Calculated properties

1. amorphous indium gallium zinc oxide with an atomic ratio of In:Ga:Zn = 2:1:3, In atom (neighbours O at 1.99, 2.02, 2.12, 2.18 and 2.56 Å; nearest metal Zn at 3.20 Å; 2.36 Å from the defect) at an O vacancy (charge +2; the missing O was bonded to 1 In, 1 Ga and 2 Zn; nearest metals Zn at 2.1 Å, Zn at 2.1 Å, In at 2.4 Å, Ga at 2.6 Å and In at 3.0 Å): LAK on r2SCAN geometries (remark: such values missed their lab check, which had only other elements; a learned potential made the glass) ¹¹⁵In NMR quadrupolar coupling parameter C_Q -432 MHz, η_Q 0.33
2. amorphous indium gallium zinc oxide with an atomic ratio of In:Ga:Zn = 2:1:1, In atom (bonded to 6 O; 2.69 Å from the defect) at interstitial H (charge -1; as a hydroxyl; nearest metals Zn at 2.3 Å, In at 2.6 Å, In at 2.7 Å, In at 3.0 Å and In at 3.0 Å): r²SCAN (remark: such values missed their lab check, which had only other elements; a learned potential made the glass; it may ionize in a larger cell; metals trap two of the electrons, and in HSE06 such forms are almost never as stable as charge +1; the sign means little, as η is near 1) ¹¹⁵In NMR quadrupolar coupling parameter C_Q -123 MHz, η_Q 0.97